wurtzite ZnO in P63mc, Cu on Zn's site next to a vacancy of O, net spin 0 μB at charge +1 and 1 μB at charge 0 | DD-r2SCAN (remark: a lower electronic state was found; one charge is never the lowest (negative U); one vibration describes it poorly; from an extrapolated curve; such values missed their lab check) | Huang Rhys factor (charge 0, from the geometry of charge +1): 62
wurtzite aluminium nitride, hydrogen interstitial defect paired with an oxygen-on-nitrogen substitution, total spin moment of 0 μB in the +2 charge state and 1 μB in the +1 charge state, with a metastable structure in the +2 charge state | DD-r2SCAN (remark: one charge is never the lowest (negative U); the pair isn't bound at some charges; one vibration describes it poorly; such values missed their lab check) | Huang Rhys factor (charge +2, from the geometry of charge +1): 21 | effective phonon energy (charge +2, along the +2/+1 configuration coordinate): 194 meV | effective phonon energy (charge +1, along the +2/+1 configuration coordinate): 71 meV
beta-gallium sesquioxide, potassium-on-gallium substitution, 6-fold O-coordinated Ga site, mean distance 2.00 Å, total magnetic moment 0 μB for q = 0 and 1 μB for q = -1 | DD-r2SCAN (remark: a lower electronic state was found; one charge is never the lowest (negative U); one vibration describes it poorly; from an extrapolated curve; such values missed their lab check) | Huang Rhys factor (charge -1, from the geometry of charge 0): 130
β-trisilicon tetranitride in P6₃/m, #176, titanium-on-silicon substitution paired with a magnesium-on-silicon substitution, total spin moment of 0 μB in the 0 charge state and 1 μB in the -1 charge state, with a metastable structure in the -1 charge state | r2SCAN (remark: the spin is unsure; one vibration describes it poorly; from an extrapolated curve; such values missed their lab check) | Huang Rhys factor (charge 0, from the geometry of charge -1): 54
h-boron nitride, nitrogen on the boron site, M_tot = 0 μ_B at q = 0, M_tot = 1 μ_B at q = -1 | HISS (remark: a lower electronic state was found; the same atoms are lower as another defect; one vibration describes it poorly; such values missed their lab check) | Huang Rhys factor (charge 0, from the geometry of charge -1): 38 | effective phonon energy (charge 0, along the 0/-1 configuration coordinate): 73 meV | effective phonon energy (charge -1, along the 0/-1 configuration coordinate): 36 meV | emission width at 0 K (hole capture at charge -1): 0.61 eV
diamond cubic elemental silicon in Fd3̄m, #227, sodium interstitial defect paired with substitutional carbon, M_tot = 0 μ_B at q = +1, M_tot = 1 μ_B at q = 0 | HISS (remark: one charge is never the lowest (negative U); the pair isn't bound at some charges; one vibration describes it poorly; from an extrapolated curve; such values missed their lab check) | Huang Rhys factor (charge 0, from the geometry of charge +1): 35
α-quartz SiO2 in P3221, Al on Si's site next to Zr on Si's site, net spin 2 μB at charge +1 and 1 μB at charge 0, in a metastable form at charge 0 | r2SCAN (remark: it has rearranged away from the named sites; the same atoms are lower as another defect; one vibration describes it poorly; one charge would lose its carrier to a band; from an extrapolated curve; such values missed their lab check) | Huang Rhys factor (charge +1, from the geometry of charge 0): 36
wurtzite gallium mononitride in P6₃mc, #186, zinc-on-gallium substitution paired with a beryllium-on-gallium substitution, M_tot = 0 μ_B at q = 0, M_tot = 1 μ_B at q = -1 | DD-r2SCAN (remark: one charge is never the lowest (negative U); one vibration describes it poorly; from an extrapolated curve; such values missed their lab check) | Huang Rhys factor (charge 0, from the geometry of charge -1): 12
monoclinic zirconium(IV) oxide, oxygen self-interstitial, M_tot = 1 μ_B at q = +1, M_tot = 0 μ_B at q = 0 | HSE06 (remark: one charge is never the lowest (negative U); one vibration describes it poorly; from an extrapolated curve; such values missed their lab check) | Huang Rhys factor (charge +1, from the geometry of charge 0): 44